Calculated properties

Formula & Symmetry & System & Theory & Result \\
\hline
LaPt3Ga2 & P6/mmm & neutral Ga vacancy & r²SCAN & vacancy-induced Δμ$_{tot}$ 0.00 Bohr magnetons \\
tin vanadium oxide (SnV$_6$O$_{12}$) & R$\bar{3}$, no. 148 & - & r²SCAN & ρ$_{calc}$ 5.39 g/cc; energy relative to competing phases 69 meV atom⁻¹; atomization energy per atom 5.92 eV atom⁻¹; DOS at E$_F$ 0.34 per eV per atom \\